Rh2MoWO10 (Pmm2) | MACE-MPA-0 (machine-learned potential) (remark: doubtful: the cell and its end members may not have kept one structure) | energy of mixing ΔE_mix (reference states: RhMoO5 and RhWO5, both in space group Pmma): -3.028 meV per atom